First-principles data

When a neutral antimony self-interstitial (Sb$_{\mathrm{i}}$) in Ge$_2$BiSb$_3$Te$_8$ [Cm, no. 8] (pure-element reservoirs, 42-atom supercell) is calculated with rVV10, the defect formation enthalpy ΔH$_f$ is 2.18 eV. We ran DFT (LDA) on a neutral cobalt-site vacancy (VCo) in Sn$_2$CuCo [P-6m2, no. 187] (pure-element reservoirs, 32-atom supercell) (remark: doubtful: it includes the strain energy of another functional's geometry) and found that its defect formation enthalpy ΔH$_f$ is 0.48 eV. When a neutral S-on-Se antisite (next to 4 Hg) in Hg3Zn3S4Se2 [Pmm2] (24-atom cell, from the pure elements) is calculated with DFT (LDA) (remark: doubtful: it includes the strain energy of another functional's geometry), the defect formation enthalpy ΔH$_f$ is -0.11 eV. We ran vdW-DF2 on a neutral lithium self-interstitial (Li$_{\mathrm{i}}$) in HgLi$_2$HF$_6$ [C2/m, no. 12] (pure-element reservoirs, 30-atom supercell) (remark: doubtful: it includes the strain energy of another functional's geometry) and found that its defect formation enthalpy ΔH$_f$ is -5.20 eV. When a neutral Cu vacancy in CaCu2Zn9 [P6/mmm] (36-atom cell, from the pure elements) is calculated with DFT-r2SCAN, the defect formation enthalpy ΔH$_f$ is 0.80 eV. We ran DFT-r2SCAN on a neutral phosphorus-on-aluminum antisite (PAl) (site 2 of 2) in Al$_2$Ga$_6$P$_5$Sb$_3$ [R3m, no. 160] (pure-element reservoirs, 48-atom supercell) and found that its defect formation enthalpy ΔH$_f$ is 2.10 eV. When a neutral vanadium-site vacancy (v$_{\mathrm{V}}$) (site 3 of 5) in IrMoV$_{14}$ [P4/mmm, no. 123] (pure-element reservoirs, 32-atom supercell) is calculated with DFT-HSE06 (remark: doubtful: it includes the strain energy of another functional's geometry), the defect formation enthalpy ΔH$_f$ is 2.16 eV. When a neutral cobalt-on-copper antisite (CoCu) in CuAgCo$_2$ [Cm, no. 8] (pure-element reservoirs, 36-atom supercell) is calculated with r²SCAN+rVV10 (remark: doubtful: it includes the strain energy of another functional's geometry), the defect formation enthalpy ΔH$_f$ is 0.22 eV. When a neutral N interstitial in Nb2SC MAX phase [P63/mmc] (32-atom cell, from the pure elements) is calculated with rSCAN (remark: doubtful: it includes the strain energy of another functional's geometry), the defect formation enthalpy ΔH$_f$ is 2.68 eV. We ran MACE-MPA-0 (machine-learned potential) on a neutral platinum-site vacancy (VPt) in Pt$_2$Ge [I4/mmm, no. 139] (24-atom host supercell, Ge-rich regime) and found that its defect formation enthalpy ΔH$_f$ is 0.34 eV. We ran DFT-PBEsol on a neutral molybdenum-on-tantalum antisite (MoTa) (next to 2 Mo and 6 W) in Mo$_2$W$_3$Ta$_3$ [P-1, no. 2] (pure-element reservoirs, 32-atom supercell) and found that its defect formation enthalpy ΔH$_f$ is 0.15 eV. We ran DFT-r2SCAN on a neutral niobium-on-tungsten antisite (NbW) in Ru$_2$W$_2$NbTa$_3$ [Pmm2, no. 25] (pure-element reservoirs, 32-atom supercell) and found that its defect formation enthalpy ΔH$_f$ is 0.14 eV. When a neutral nitrogen-site vacancy (VN) (site 1 of 4) in Ga$_3$B$_5$N$_4$As$_4$ [Cm, no. 8] (pure-element reservoirs, 32-atom supercell) is calculated with PET-OMat-S (machine-learned potential) (remark: doubtful: the cell isn't fully relaxed), the defect formation enthalpy ΔH$_f$ is 1.11 eV. We ran TM on a neutral Be-on-Zn antisite (site 1 of 4) in Be2Zn4SSe5 [P3m1] (48-atom cell, from the pure elements) (remark: doubtful: it includes the strain energy of another functional's geometry) and found that its defect formation enthalpy ΔH$_f$ is -0.25 eV. We ran DFT-HSE06 on a neutral phosphorus self-interstitial (P$_{\mathrm{i}}$) in Ga$_4$InP$_2$Sb$_3$ [R3m, no. 160] (pure-element reservoirs, 30-atom supercell) (remark: doubtful: it includes the strain energy of another functional's geometry) and found that its defect formation enthalpy ΔH$_f$ is 3.18 eV. We ran rMS-RPBEl on a neutral selenium-site vacancy (VSe) (site 2 of 3) in Pb$_7$Se$_6$Te [P-1, no. 2] (pure-element reservoirs, 28-atom supercell) (remark: doubtful: it includes the strain energy of another functional's geometry) and found that its defect formation enthalpy ΔH$_f$ is 2.03 eV.